According to DFT-LDA, MgTe (magnesium telluride) (P-3m1) has an electron band mass of 0.26 m_e.
According to GW (G₀W₀@r2SCAN), inverse perovskite Sr3GeO (Pnma) (-1.2% [010] uniaxial strain) (remark: doubtful: the k-mesh, or the interpolation on it, may be too coarse) has a calculated band-gap energy of 0.95 eV.
At the HSE06 hybrid DFT level, Cd2Mn2SSe3 (P1) (+1.2% [001] uniaxial strain) shows a net spin moment of 0.00 μB per atom.
According to DFT (PBEsol), Y2Pt (Pnma) has a mean atomic volume of 24.2 Å³/atom.
At the r2SCAN meta-GGA level, YNiGe2 (Cmcm) (biaxially strained by +3% in the (010) plane) shows a distance from germanium to the furthest atom in its first coordination sphere of 2.505 Å and an out-of-plane strain ε⊥ for the (010) orientation of -3.150 %.
At the HSE06 hybrid DFT level, CsRbLa2O4 (P-6m2) (-2% [1-100] uniaxial strain) shows an average lateral strain of 0.543 %.
At the r2SCAN meta-GGA level, SrSiCl6 (Fm-3m) shows a mean atomic volume of 32.9 Å³/atom.
At the PET-OMAD-S (machine-learned potential) level, TaVMoGa4 (I-4m2) shows a second-order elastic constant C44 of 75.86 GPa, a Poisson's ratio (Voigt–Reuss–Hill average) of 0.271, a longitudinal sound velocity vl (polycrystalline) of 5.292 km/s, a transverse sound velocity vt of the polycrystalline aggregate of 2.966 km/s and an elastic Debye temperature θD of 399.8 K.
At the r2SCAN meta-GGA level, CrAsSiO (Pmmn) (UUDD spin arrangement) shows a net spin moment of 0.00 μB per atom.
At the r2SCAN+D4 level, KRb2Ag3O6 (C2/m) (remark: doubtful: it includes the strain energy of another functional's geometry) shows an E_form of -0.81 eV per atom.
According to OFR2, Ag2CuIn2 (C2/m) has a density of states within about 0.2 eV of the Fermi energy of 0.290 states/eV per atom.
At the WC level, CaTl2I4 (C2/m) shows a reciprocal of the direction-averaged inverse hole effective mass of 1.658 m_e.